HSE06 hybrid DFT predicts that monoclinic Pb2CuGaO4 [No. 14] (temperature: 300) has a κL along c at 300 K (HSE06, phonon BTE) of 0.61 W/m·K.
r2SCAN meta-GGA predicts that Zr3GeO [Cmcm] has a shear modulus of 83 GPa and a modulus of elasticity in tension of 212 GPa.
r2SCAN meta-GGA gives tetragonal Cu2AlTe2I [No. 119] a density ρ of 5.41 g/cm³, a formation energy with respect to competing phases of 42 meV/atom and a cohesive energy of the solid of 3.21 eV per atom.
r2SCAN meta-GGA gives tetragonal Sc2Ni2GeTe (103) [No. 122] (non-spin-polarized) (remark: may be polar) a γ_surf of 1.53 J/m2.
r2SCAN meta-GGA predicts that rhombohedral Mg2HfTiN4 (01-18) [No. 166] has a γ_surf of 1.19 J/m2.
Boltzmann equation in the hybrid HSE06 gives orthorhombic In2HfO5 [No. 62] an off-diagonal share of the lattice thermal conductivity at 300 K in an HSE06 BTE calculation of 27.73 %, a κ_lat anisotropy (most conductive over least conductive direction) at T = 300 K in HSE06 of 1.4, a lowest principal lattice thermal conductivity κ_lat at T = 300 K with the HSE06 hybrid functional of 2.05 W/m·K, a mean phonon Γ/ω (HSE06, 300 K) of 6.1 % and a mean phonon thermal conductivity at 300 K from Boltzmann transport with the HSE06 hybrid functional of 2.55 W/m·K.
r²SCAN+rVV10 gives trigonal AlSbSiB3N3Te [No. 143] a density ρ of 3.33 g/cm³, a formation energy with respect to competing phases of 85 meV/atom and a cohesive energy of the solid of 5.58 eV per atom.
HSE06 hybrid DFT gives cubic Li2BeGe [No. 216] a calculated Eg^dir of 1.68 eV.
r2SCAN meta-GGA predicts that tetragonal LiMnAg [No. 129] has a density ρ of 5.86 g/cm³, a cohesive energy of the solid of 2.59 eV per atom and a DOS(EF) of 0.482 per eV per atom.
r²SCAN+U gives orthorhombic K3Fe2O4 [No. 43] a maximum local magnetic moment of 3.69 μB, a magnetization of 0.08 T and a FM stabilisation energy against the most favourable competing order of -138 meV per magnetic atom.
r2SCAN meta-GGA predicts that orthorhombic Ta5W2Mo2B2 (101) [No. 65] has a γ_surf of 3.18 J/m2.
r2SCAN meta-GGA gives Ba2SrC4N2 [P21/c] (temperature: 300) a largest eigenvalue of κ_lat (r2SCAN, phonon BTE, T = 300 K) of 1.38 W/m·K, an isotopically pure average lattice thermal conductivity at 300 K (r2SCAN, BTE) of 1.29 W/m·K, a Γ_4ph/Γ_total of heat-carrying phonons at 300 K (r2SCAN, BTE) of 23.0 %, a Λ50 at 300 K (phonon BTE, r2SCAN) of 12.3 nm, a lattice contribution to the thermal conductivity along a at 300 K (Boltzmann transport, r2SCAN functional) of 1.22 W/m·K and a lattice contribution to the thermal conductivity along b at 300 K (Boltzmann transport, r2SCAN meta-GGA) of 1.26 W/m·K.
r²SCAN+rVV10 predicts that cubic ordered In0.25Ga0.75Sb [No. 215] has a density ρ of 5.62 g/cm³, a formation energy with respect to competing phases of 14 meV/atom and a cohesive energy of the solid of 3.06 eV per atom.
GGA-PBEsol predicts that cubic ScTi3N4 (100) [No. 221] has a γ_surf of 1.39 J/m2.
r2SCAN meta-GGA gives cubic ScRu3C [No. 221] a shear modulus of 152 GPa and a modulus of elasticity in tension of 380 GPa.
r²SCAN, from the Fermi surface gives ScHfTi [P-6m2] a ⟨ωp⟩ of 2.66 eV.
r2SCAN meta-GGA predicts that orthorhombic Mg2Ga [No. 62] has a hyperbolic bandwidth of 0.00 eV, a C*ab of 2, a L* of 90, a red–green coordinate a* of -1, a b* (yellowness/blueness) of -2 and a minimum principal-axis plasma energy ħω_p,min of 5.39 eV.
r²SCANh predicts that triclinic CdGa18P18S [No. 1] has an ε∞ of 8.82, a lowest zone-center optical phonon frequency of 75 cm⁻¹ and a highest Γ-point phonon frequency including LO–TO splitting of 413 cm⁻¹.
GGA-PBEsol gives hexagonal Zr3Nb2Os3 [No. 193] a V/N of 17.9 Å³ per atom.
r2SCAN meta-GGA predicts that monoclinic PtGeO4 [No. 10] has a mean linear thermal expansion coefficient at 300 K within the full quasi-harmonic approximation (r2SCAN) of 5.1 ppm/°C and a percentage of the positive CTE contribution offset by negative-Grüneisen modes at 300 K (r2SCAN) of 0.00 %.
r²SCAN+U gives rhombohedral HoCu3CrTi3O12 [No. 148] (remark: 4f moments left out) a maximum local magnetic moment of 2.35 μB, a magnetization of 0.00 T and a FM stabilisation energy against the most favourable competing order of -46 meV per magnetic atom.
r²SCAN+U gives rhombohedral La3MoO6 [No. 148] a shear modulus of 39 GPa and a modulus of elasticity in tension of 105 GPa.
r²SCAN+rVV10 predicts that cubic ordered Mg0.125Cd0.875Te [No. 216] has a shear modulus of 13 GPa and a modulus of elasticity in tension of 37 GPa.
r²SCAN+rVV10 with independent particles and HSE06's gap, at long wavelengths predicts that triclinic Zn7Al2(Br2)2(OH)14Cl2F4 [No. 2] has a zero-frequency birefringence at the independent-particle level of 0.657 and a static refractive index in the independent-particle approximation of 1.85.
r²SCAN+rVV10 gives rhombohedral Y2Se3 [No. 167] a formation energy per atom of -2.16 eV per atom.
r2SCAN meta-GGA predicts that monoclinic Ti3Be7Si2 [No. 12] has a magnetic moment per atom of 0.00 μ_B/atom.
r2SCAN meta-GGA predicts that trigonal Ni2Be2P (0001) [No. 156] (non-spin-polarized) has a γ_surf of 1.40 J/m2.
r2SCAN meta-GGA gives monoclinic Fr2GeO3 [No. 12] a formation energy per atom of -1.82 eV per atom.
r²SCAN+rVV10 predicts that Ca3GeTe4 [R3m] has a bulk modulus B of 37 GPa.
r²SCAN+U predicts that rhombohedral Ni5O8 [No. 166] has a density ρ of 5.25 g/cm³ and a formation energy with respect to competing phases of 59 meV/atom.
AMSET without the carriers' screening of phonons (r²SCAN's bands fitted to HSE06's, with spin-orbit coupling) predicts that monoclinic Si2Te3 [No. 5] (temperature: 600, bands: hse06, carriers: electrons, doping: 19) has a thermoelectric power from AMSET for 10¹⁹ electrons/cm³ at 600 K of -395 μV K⁻¹, a peak n-type thermoelectric power factor S²σ at 600 K from AMSET of 16.1 μW/(cm K²), a maximum n-type power factor along the best axis at 600 K (AMSET) of 32.0 μW/(cm K²), a ratio of the maximum n-type power factor along the best axis to the worst-axis power factor at the same carrier concentration (AMSET, 600 K) of 8.7 and a peak n-type ZT at 600 K with an assumed lattice thermal conductivity of 0.68.
BEEF-vdW gives orthorhombic CaNbO3 [No. 62] (compare: mixture) a BEEF-vdW formation energy of -2.826 eV per atom, a BEEF-vdW ensemble standard deviation of the formation energy of 0.317 eV per atom, a spread of ΔE = E − E(competing-phase mixture) of 36 meV/atom and an ensemble probability of stability against decomposition into its competing phases of 4 %.